DFT results

HSE06 on r2SCAN geometries predicts that a Zn atom (neighbours O at 1.95, 1.97, 1.98 and 2.13 Å; nearest metal Ga at 2.95 Å; 2.15 Å from the defect) at interstitial H (charge +1; as a hydroxyl; nearest metals Zn at 2.2 Å, Zn at 2.4 Å, In at 2.6 Å, Zn at 2.6 Å and Ga at 2.9 Å) in amorphous In-Ga-Zn oxide (In:Ga:Zn = 1:3:2) (remark: such values missed their lab check; a learned potential made the glass; the sign means little, as η is near 1) has a quadrupole coupling C_Q of ⁶⁷Zn of 20.2 MHz and a field-gradient asymmetry η of 0.99.
HSE06 on r2SCAN geometries gives a Zn atom (neighbours O at 1.95, 2.02, 2.03 and 2.04 Å; nearest metal Zn at 3.08 Å; 2.2 Å from the defect) at an O vacancy (charge +2; the missing O was bonded to 2 In and 1 Zn; nearest metals Zn at 2.2 Å, In at 2.6 Å, In at 2.6 Å, Zn at 2.9 Å and In at 3.1 Å) in non-crystalline In–Ga–Zn oxide with [In]:[Ga]:[Zn] = 3:1:2 (remark: such values missed their lab check; a learned potential made the glass) a quadrupole coupling C_Q of ⁶⁷Zn of 14.3 MHz and a field-gradient asymmetry η of 0.26.
LAK on r2SCAN geometries gives a Zn atom (bonded to 4 O; 3.69 Å from the defect) at interstitial H (charge -1; as H on metal; nearest metals Zn at 1.6 Å, Zn at 1.7 Å, Zn at 2.4 Å, Zn at 2.4 Å and Zn at 3.0 Å) in amorphous Ga-Zn oxide (Ga:Zn = 1:5) (remark: such values missed their lab check; a learned potential made the glass; usually not the lowest form at this charge; the sign means little, as η is near 1) a quadrupole coupling C_Q of ⁶⁷Zn of 17.5 MHz.
LAK on r2SCAN geometries gives a Zn atom (bonded to 4 O at 1.93 to 2.02 Å) in amorphous In-Zn oxide (In:Zn = 2:1) (defect-free, quenched sample 8) (remark: such values missed their lab check; a learned potential made the glass) a quadrupole coupling C_Q of ⁶⁷Zn of 15.5 MHz.
r²SCAN predicts that a Zn atom (bonded to 4 O; 2.60 Å from the defect) at an O vacancy holding two H (charge 0; as two H on metals; the missing O was bonded to 1 In and 3 Zn; nearest metals Zn at 1.8 Å, In at 1.8 Å, Zn at 2.2 Å, Zn at 2.7 Å and In at 3.2 Å) in amorphous InZnO_x (In/Zn = 1/2) (remark: such values missed their lab check; a learned potential made the glass) has a quadrupole coupling C_Q of ⁶⁷Zn of -14.5 MHz and a field-gradient asymmetry η of 0.68.
HSE06 on r2SCAN geometries predicts that a Zn atom (bonded to 4 O; 3.07 Å from the defect) at interstitial H (charge -1; as H on metal; nearest metals Zn at 1.6 Å, Zn at 1.8 Å, Ga at 2.5 Å, Zn at 3.1 Å and Zn at 3.3 Å) in non-crystalline In–Ga–Zn oxide with [In]:[Ga]:[Zn] = 1:3:6 (remark: such values missed their lab check; a learned potential made the glass; usually not the lowest form at this charge) has a quadrupole coupling C_Q of ⁶⁷Zn of 23.9 MHz.
LAK on r2SCAN geometries predicts that a Zn atom (with a share of the trapped electrons; neighbours O at 1.98, 2.10 and 2.16 Å; nearest metal Zn at 2.37 Å; 3.68 Å from the defect) at interstitial H (charge -1; as a hydroxyl; nearest metals Ga at 2.3 Å, Zn at 2.4 Å, Ga at 2.6 Å, Ga at 2.7 Å and Zn at 2.8 Å) in amorphous GaZnO_x (Ga/Zn = 1/2) (remark: such values missed their lab check; a learned potential made the glass; it may ionize in a larger cell; metals trap two of the electrons, and in HSE06 such forms are almost never as stable as charge +1) has a quadrupole coupling C_Q of ⁶⁷Zn of -21.7 MHz and a field-gradient asymmetry η of 0.63.
r²SCAN gives a Zn atom (bonded to 4 O; 3.57 Å from the defect) at an O vacancy (charge 0; the missing O was bonded to 3 Ga; nearest metals Ga at 1.4 Å, Ga at 1.6 Å, Ga at 2.0 Å, Zn at 3.4 Å and Ga at 3.5 Å) in amorphous Ga-Zn oxide (Ga:Zn = 2:1) (remark: such values missed their lab check; a learned potential made the glass) a quadrupole coupling C_Q of ⁶⁷Zn of -25.8 MHz and a field-gradient asymmetry η of 0.66.
LAK on r2SCAN geometries predicts that a Zn atom (bonded to 4 O; to 5 O without the defect; 3.86 Å from the defect) at an O vacancy (charge +2; the missing O was bonded to 3 Ga; nearest metals Ga at 2.3 Å, Ga at 2.3 Å, Ga at 2.9 Å, Zn at 3.0 Å and Ga at 3.0 Å) in non-crystalline In–Ga–Zn oxide with [In]:[Ga]:[Zn] = 1:4:1 (remark: such values missed their lab check; a learned potential made the glass; includes a lasting rearrangement of the glass) has a quadrupole coupling C_Q of ⁶⁷Zn of 17.8 MHz.
HSE06 on r2SCAN geometries gives a Zn atom (bonded to 3 O; to 5 O without the defect; 1.85 Å from the defect) at an O vacancy holding one H (charge -1; as H on metal; the missing O was bonded to 1 In and 3 Zn; nearest metals In at 1.7 Å, Zn at 1.9 Å, Zn at 2.0 Å, Zn at 2.2 Å and Zn at 3.1 Å) in amorphous In-Zn oxide (In:Zn = 1:3) (remark: such values missed their lab check; a learned potential made the glass; it may ionize in a larger cell; metals trap two of the electrons, and in HSE06 such forms are almost never as stable as charge +1) a quadrupole coupling C_Q of ⁶⁷Zn of 8.5 MHz.
r²SCAN predicts that a Zn atom (neighbours O at 1.92, 2.00, 2.04 and 2.12 Å; nearest metal Ga at 3.08 Å; 2.84 Å from the defect) at interstitial H (charge +1; as a hydroxyl; nearest metals Ga at 2.3 Å, Zn at 2.4 Å, Zn at 2.8 Å, Ga at 3.0 Å and Ga at 3.3 Å) in amorphous GaZnO_x (Ga/Zn = 5/1) (remark: such values missed their lab check; a learned potential made the glass) has a quadrupole coupling C_Q of ⁶⁷Zn of -25.5 MHz and a field-gradient asymmetry η of 0.74.
HSE06 on r2SCAN geometries predicts that a Zn atom (bonded to 4 O; 2.51 Å from the defect) at interstitial H (charge +1; as a hydroxyl; nearest metals Zn at 2.5 Å, Zn at 2.5 Å, Zn at 2.5 Å, Zn at 2.6 Å and Zn at 2.8 Å) in non-crystalline In–Ga–Zn oxide with [In]:[Ga]:[Zn] = 5:1:6 (remark: such values missed their lab check; a learned potential made the glass; includes a lasting rearrangement of the glass) has a quadrupole coupling C_Q of ⁶⁷Zn of 18.9 MHz.
LAK on r2SCAN geometries gives a Zn atom (bonded to 4 O; 2.53 Å from the defect) at interstitial H (charge +1; as a hydroxyl; nearest metals Zn at 2.2 Å, Zn at 2.5 Å, Ga at 2.7 Å, Zn at 2.7 Å and Ga at 2.8 Å) in amorphous GaZnO_x (Ga/Zn = 1/1) (remark: such values missed their lab check; a learned potential made the glass; includes a lasting rearrangement of the glass) a quadrupole coupling C_Q of ⁶⁷Zn of 24.2 MHz.
r²SCAN predicts that a Zn atom (bonded to 4 O and 1 H; to 4 O without the defect; 1.88 Å from the defect) at an O vacancy with one H 2.1 Å away (charge -1; as H on metal; the missing O was bonded to 1 Ga and 3 Zn; the metals nearest to the vacant site are Ga at 1.7 Å, Zn at 1.8 Å, Zn at 2.0 Å, Zn at 2.6 Å and Zn at 2.7 Å) in a-InGaZnO$_{4}$ (cooling rate 270 K/ps) (remark: such values missed their lab check; a learned potential made the glass; it may ionize in a larger cell; metals trap two of the electrons, and in HSE06 such forms are almost never as stable as charge +1; includes a lasting rearrangement of the glass) has a quadrupole coupling C_Q of ⁶⁷Zn of -21.2 MHz and a field-gradient asymmetry η of 0.56.
HSE06 on r2SCAN geometries gives a Zn atom (bonded to 4 O; 3.95 Å from the defect) at interstitial H (charge -1; as a hydroxyl; nearest metals Zn at 2.4 Å, Zn at 2.5 Å, Ga at 2.5 Å, In at 2.8 Å and Ga at 3.0 Å) in non-crystalline In–Ga–Zn oxide with [In]:[Ga]:[Zn] = 2:1:3 (remark: such values missed their lab check; a learned potential made the glass; metals trap two of the electrons, and in HSE06 such forms are almost never as stable as charge +1; includes a lasting rearrangement of the glass) a quadrupole coupling C_Q of ⁶⁷Zn of 19.0 MHz.
HSE06 on r2SCAN geometries gives a Zn atom (bonded to 5 O; to 4 O without the defect; 2.65 Å from the defect) at an O vacancy holding one H (charge +1; as H on metal; the missing O was bonded to 2 In and 1 Zn; nearest metals Zn at 1.9 Å, In at 2.2 Å, In at 2.6 Å, Zn at 2.7 Å and In at 3.3 Å) in amorphous InZnO_x (In/Zn = 5/1) (remark: such values missed their lab check; a learned potential made the glass; includes a lasting rearrangement of the glass) a quadrupole coupling C_Q of ⁶⁷Zn of -20.5 MHz.
r²SCAN predicts that a Zn atom (bonded to 4 O; 3.72 Å from the defect) at an O vacancy (charge 0; the missing O was bonded to 2 In and 2 Zn; nearest metals In at 1.2 Å, Zn at 2.0 Å, In at 2.5 Å, Zn at 2.7 Å and Zn at 3.6 Å) in amorphous InZnO_x (In/Zn = 1/5) (remark: such values missed their lab check; a learned potential made the glass) has a quadrupole coupling C_Q of ⁶⁷Zn of 8.8 MHz and a field-gradient asymmetry η of 0.88.
r²SCAN predicts that a Zn atom (bonded to 4 O; 2.40 Å from the defect) at interstitial H (charge -1; as a hydroxyl; nearest metals Zn at 2.4 Å, Zn at 2.5 Å, Zn at 2.5 Å, Ga at 2.5 Å and Zn at 2.9 Å) in amorphous In-Ga-Zn oxide (In:Ga:Zn = 1:1:2) (remark: such values missed their lab check; a learned potential made the glass; it may ionize in a larger cell; metals trap two of the electrons, and in HSE06 such forms are almost never as stable as charge +1) has a quadrupole coupling C_Q of ⁶⁷Zn of -17.8 MHz and a field-gradient asymmetry η of 0.75.
r2SCAN with semicore states predicts that a Zn atom (bonded to 4 O at 1.97 to 2.02 Å) in amorphous In-Ga-Zn oxide (In:Ga:Zn = 4:1:1) (defect-free, quenched sample 5) (remark: such values missed their lab check; a learned potential made the glass) has a quadrupole coupling C_Q of ⁶⁷Zn of 9.2 MHz.
HSE06 on r2SCAN geometries predicts that a Zn atom (bonded to 4 O; 3.80 Å from the defect) at an O vacancy holding one H (charge -1; as H on metal; the missing O was bonded to 1 In, 1 Ga and 1 Zn; nearest metals Ga at 1.6 Å, Zn at 1.7 Å, In at 2.5 Å, Zn at 3.2 Å and Ga at 3.2 Å) in non-crystalline In–Ga–Zn oxide with [In]:[Ga]:[Zn] = 1:2:1 (remark: such values missed their lab check; a learned potential made the glass; metals trap two of the electrons, and in HSE06 such forms are almost never as stable as charge +1; the sign means little, as η is near 1) has a quadrupole coupling C_Q of ⁶⁷Zn of 31.3 MHz.
r²SCAN gives a Zn atom (bonded to 3 O; to 4 O without the defect; 1.44 Å from the defect) at an O vacancy (charge 0; the missing O was bonded to 2 In and 2 Zn; nearest metals Zn at 1.4 Å, Zn at 1.5 Å, In at 2.4 Å, In at 2.6 Å and Zn at 3.6 Å) in non-crystalline In–Ga–Zn oxide with [In]:[Ga]:[Zn] = 3:1:1 (remark: such values missed their lab check; a learned potential made the glass; the sign means little, as η is near 1) a quadrupole coupling C_Q of ⁶⁷Zn of -17.8 MHz and a field-gradient asymmetry η of 0.98.
LAK on r2SCAN geometries predicts that a Zn atom (bonded to 4 O at 1.95 to 2.00 Å) (the higher in coupling of 2 such) in amorphous In-Zn oxide (In:Zn = 1:1) (defect-free, quenched sample 7) (remark: such values missed their lab check; a learned potential made the glass) has a quadrupole coupling C_Q of ⁶⁷Zn of 17.5 MHz.
LAK on r2SCAN geometries gives a Zn atom (bonded to 4 O at 1.92 to 2.05 Å) in non-crystalline In–Ga–Zn oxide with [In]:[Ga]:[Zn] = 1:1:4 (sample 6, generated by quenching, no defect introduced) (remark: such values missed their lab check; a learned potential made the glass) a quadrupole coupling C_Q of ⁶⁷Zn of 20.6 MHz.